First-principles data

Rb<sub>2</sub>LiAsF<sub>6</sub> in No. 225 | DD-r2SCANH | theoretical energy gap: 8.28 eV
Pb<sub>4</sub>Cd<sub>2</sub>S<sub>3</sub>Se<sub>3</sub> in No. 12 | M06-HF | theoretical energy gap: 5.62 eV